Calculations on the (21-30)-plane 180° domain wall of wz-ZnS (kinked IDB*, kink spacing 2½ cells, migrating by kink motion, -4% biaxial strain perpendicular to the polar axis) with r²SCAN+rVV10 (remark: not checked against measurements) yield a wall energy of 263.9 mJ/m², a barrier for the whole wall to move one step of 121.0 mJ/m², a field that removes the barrier for the whole wall to move at 0 K of 28 MV/cm and a change in polarization across the wall of 144.7 μC/cm². Calculations on interstitial Nb in diamond cubic Si (space group Fd-3m) (charge +1, spin 1, about C3v symmetry, nucleus: Si with 4 Si at 2.35 to 2.36 Å, 5.95 Å from the atom with the most spin, mean of 6 alike) with r²SCAN on HSE06 geometries (remark: sensitive to the k-mesh; the isotropic part lacks core polarization) yield an isotropic ²⁹Si hyperfine coupling a of -4.00 MHz and an axial ²⁹Si hyperfine coupling b (A∥ = a + 2b) of -0.61 MHz. Calculations on the elementary step H2(ads) + Cl(ads) → HCl(ads) + H(ads) on Rh(111) with harmonic transition-state theory on optB88-vdW//rev-vdW-DF2 (remark: the same calculation in rev-vdW-DF2 missed its lab check on barriers; only an estimate, as no saddle converged) yield a log10 of the forward rate constant in s⁻¹ (200 °C, per site at unit coverages) of -1.2, a log10 of the forward rate constant in s⁻¹ (300 °C, per site at unit coverages) of 1.2, a log10 of the forward rate constant in s⁻¹ (400 °C, per site at unit coverages) of 3.0 and a log10 of the backward rate constant in s⁻¹ (300 °C, per site at unit coverages) of 8.1. With r²SCAN, we obtain for a Ti–O defect pair (Ti_Hf–O_i) in m-hafnium oxide (defect charge +2, C1 point symmetry) a mean distance from O to 2 O neighbours (for the defect's O) of 1.468 Å and a net spin moment of 0 μB. With rev-vdW-DF2, we obtain for the bond-breaking step MoF6* → MoF5* + F* on hydrogen-precovered molybdenum (321), 10.8 H nm⁻² (slab area 1.11 × 10⁻¹⁴ cm² per cell) (remark: this method missed its lab check on clean surfaces' barriers; further bonds break past the saddle) an energy of the transition state relative to the gas-phase reactant of -2.52 eV. Calculations on the gas-phase dissociative ionization e⁻ + ZnEt(OH) → ZnEt⁺ + OH + 2 e⁻ with r²SCAN-D4//ωB97X-D3(BJ) (remark: not checked against measurements) yield a thermochemical threshold energy at 0 K of 11.30 eV. Calculations on the reaction [C4H7O]* + Ru(tmm)(CO)3 → [C4H7O]Ru(tmm)(CO)2* + CO (Ru(tmm)(CO)3 = tricarbonyl(trimethylenemethane)ruthenium) at a full inhibitor layer of butanal (bound by butanal → C4H7O* + ½ H2; 5.6 per nm²) on bare TiN(100) surface (1.78 nm² of surface per supercell) with r²SCAN+rVV10 (remark: not checked against measurements; an unconfirmed saddle) yield a transition-state energy (relative to the separated reactants) of 2.42 eV. With r²SCAN ΔSCF on r²SCAN+rVV10 geometries, we obtain for a C atom (in CH3O; bonded to 3 H and O) of reacted MeOH (split into CH3O (on Ga) and H (on N)) on bare GaN(10-10) surface (adsorbed at a surface density of 1.01 × 10¹⁴ per cm²) (remark: its lab check passed, but had no case like this; other products may be lower) a core-level C 1s binding energy (from the vacuum level of the adsorbate-free surface, calibrated to one measured line) of 290.25 eV. With ωB97X-D3(BJ), we obtain for the reactant complex of the gas-phase reaction Al(CH3CH(CH3)O)(CH3)2 + cyclo[NHSiH2NHSiH2] → Al(NHSiH2NHSiH2OCH(CH3)2)(CH3)2 (singlet; second reactant: a molecular model of a silazane ring of two Si; surface modeled: silicon nitride) a Si-O distance (bond that the reaction forms) of 3.01 Å and a Si-O Mayer bond order (bond that the reaction forms) of 0.04. Calculations on an O atom (bonded to 1 In, 1 Ga and 1 Zn; 2.85 Å from the defect) at an O vacancy holding one H (charge +1; as H on metal; the missing O was bonded to 1 In, 1 Ga and 1 Zn; nearest metals In at 1.7 Å, Ga at 2.1 Å, Zn at 2.2 Å, Zn at 2.8 Å and Ga at 3.0 Å) in amorphous phase of InGaZnO4 (3 K/ps quench) with HSE06 on r²SCAN geometries (remark: such values missed their lab check; a learned potential made the glass) yield a quadrupole coupling C_Q of ¹⁷O of 3.29 MHz. With B2GP-PLYP-D3(BJ)//ωB97X-D3(BJ), we obtain for gaseous HCOOH (name: formic acid) a vertical ionization energy of 11.54 eV and an adiabatic ionization energy of 11.23 eV. Calculations on O* on Si-precovered, Co/Si-terminated CoSi(100) (15.4 Si*/nm²) (slab area 1.17 × 10⁻¹⁴ cm² per cell) with rev-vdW-DF2 yield a net Bader charge on the adsorbate of -1.61 e, a work function change on adsorption of 0.10 eV and a highest harmonic wavenumber of the adsorbate of 604 cm-1. With rev-vdW-DF2 on r²SCAN+rVV10 geometries, we obtain for one CO molecule in amorphous organosilicate dielectric (SiCOH) with a CH2 bridge fraction of 0.25 (model composition Si32C16O48H32) (most stable location in one simulation box, center-to-nearest-atom distance in undisturbed glass: 2.76 Å, shortest contact: O···H 2.49 Å) (remark: not checked against measurements; the glass is a bond-switching model) a solution energy (from the free gas, negative if bound) of -0.28 eV. With HSE06 on r²SCAN geometries, we obtain for Sn-doped GaAs (F-43m, 8.1×10²⁰ cm⁻³, 3.7% of Ga sites substituted) (neutral dopants in a periodic supercell, undoped r2SCAN lattice parameters, without SOC) (remark: not checked against measurements; the sampled k-points may miss some valleys) a Fermi level above the conduction band edge of 0.783 eV. Calculations on the reaction [C5H7O2]* + HfCpCl3 → Cl* + [C5H7O2]Hf(C5H5)Cl2 (HfCpCl3 = trichloro(cyclopentadienyl)hafnium) at a full inhibitor layer of acetylacetone (enol) (bound by Hacac + NH2* → C5H7O2* + NH3; 3.4 per nm²) on amorphous Si3N4 with 4.3×10¹⁴ cm⁻² NH2 and 4.3×10¹⁴ cm⁻² NH (1.16 nm² surface unit cell, gas-phase pressure of 10 Pa) with transition-state theory on HSE06-D3(BJ)//r²SCAN+rVV10 (remark: not checked against measurements; from a constrained structure, not a true saddle; its edge-sharing tetrahedra may be unusually reactive; one patch of a glass that a learned potential made; the final products' energy is unknown; the slab has a lower form; with estimated vibrations) yield a log10 of the net rate per site in s⁻¹, ignoring competing reactions (150 °C) of -44.4, a log10 of the net rate per site in s⁻¹, ignoring competing reactions (250 °C) of -36.6 and a log10 of the net rate per site in s⁻¹, ignoring competing reactions (350 °C) of -31.3. With r²SCAN, we obtain for an O atom (bonded to 3 Ga at 1.85 to 1.91 Å) in Ga-Zn-O in the amorphous phase (Ga:Zn at. ratio 2:1) (non-defective cell, melt-quench realization 1) (remark: such values missed their lab check; a learned potential made the glass) a quadrupole coupling C_Q of ¹⁷O of 5.13 MHz and a field-gradient asymmetry η of 0.20. Calculations on the aqueous cleavage of the Si-N bond of Si(NH2)2(OH)-NHSiH3 (a cluster model of silicon nitride) by acetic acid (3 further explicit waters, etchant at 1 mol/L, associative path) with ωB97M-V/C-PCM//B3LYP-D4 (remark: this method missed its lab check; probably overstates the barrier, as another protonated group would leave first; ωB97M-V's Si-N barriers are far below those from measured etch rates) yield a Gibbs energy barrier at 25 °C (largest rise from the reactants or any minimum reached first) of 61.8 kJ/mol and a log10 of the Eyring rate per bond in s⁻¹ (25 °C, 1 mol/L of etchant) of 2.0. With r²SCAN+rVV10, we obtain for the reaction SiH4(g) → SiH3* + H* (dissociative adsorption; SiH3 goes to the Al atom and H to the N atom) at two top atoms that surface each other across a trough (bare Al and bare N) on unpassivated clean AlN(10-10) surface (slab model with a 1.23 nm² lateral cell) a Si-Al distance at the transition state (a bond that the reaction forms) of 2.84 Å, a H-N distance at the transition state (a bond that the reaction forms) of 1.59 Å, a Si-H distance at the transition state (a bond that the reaction breaks) of 1.71 Å and a lower bound on the transition state's imaginary frequency of 1023 cm-1. Calculations on the gas-phase DEA reaction WSF + e⁻ → WF + S⁻ with ωB97M-V//ωB97X-D3(BJ) (remark: not checked against measurements) yield a thermochemical threshold energy at 0 K of 3.46 eV. With rev-vdW-DF2//r²SCAN+rVV10, we obtain for SiMe3Cl adsorbed on a free monolayer of MoS2 (molecular adsorption, coverage 0.72 nm⁻²) (remark: not checked against measurements) an adsorption energy (negative if bound) of -0.37 eV. With r²SCAN, we obtain for vacancy-compensated In-doped Pca2₁ HfO2, In on 6.25% of cation sites and vacancies on 1.56% of O sites ((111) film with εxx = εyy = +2% in the film plane, one quasirandom Hf30In2O63 supercell, monodomain, index 1 for the long axis, index 3 for the polarization direction relative to fluorite) (remark: not checked against measurements) an elastic constant C44 of 83 GPa, an elastic constant C55 of 57 GPa and an elastic constant C66 of 102 GPa. Calculations on gaseous SiCl3Br with PBE0-D3(BJ) yield a dipole moment of 0.18 D, a HOMO energy of -9.05 eV, a computed HOMO-LUMO gap of 7.91 eV, a zero-point energy of 17.9 kJ/mol, a standard entropy at 298 K of 355 J/(mol K) and a harmonic wavenumber of the strongest infrared band of 614 cm-1. Calculations on the reaction [C5H13O2Si]* + Ru(chd)(CO)3 → [C5H13O2Si]Ru(chd)(CO)2* + CO (Ru(chd)(CO)3 = tricarbonyl(1,3-cyclohexadiene)ruthenium) at a full inhibitor layer of trimethoxy(propyl)silane (bound by Si(nPr)(OMe)3 + H* → SiC5H13O2* + CH4O; 2.8 per nm²) on amorphous SiO2 with 4.1 OH per nm² (1.45 nm² cell, gas at 10 Pa) with transition-state theory on r²SCAN+rVV10 (remark: not checked against measurements; an unconfirmed saddle; one patch of a glass that a learned potential made; the slab has a lower form; with estimated vibrations) yield a log10 of the net rate per site in s⁻¹, ignoring competing reactions (150 °C) of -17.8, a log10 of the net rate per site in s⁻¹, ignoring competing reactions (250 °C) of -14.5 and a log10 of the net rate per site in s⁻¹, ignoring competing reactions (350 °C) of -12.2. Calculations on the reaction Mg(C5H5)2(g) + H* → MgC5H5* + C5H6(g) (exchange with a surface group; the molecule's C atom bonds to the surface group's H atom, and the rest of the molecule stays on the surface) at a surface Ga atom on H-passivated In0.25Ga0.75N(0001) (3/4 ML H, 1.11 nm² supercell) with r²SCAN+rVV10 (remark: one random arrangement of the alloy) yield a zero-point correction to the activation barrier (from an intermediate) of -0.08 eV, a zero-point correction to the transition-state energy (relative to the separated reactants) of -0.05 eV, a zero-point correction to the adsorption energy before reaction of 0.03 eV and a zero-point correction to the reaction energy (from the separated reactants to the separated products) of 0.05 eV.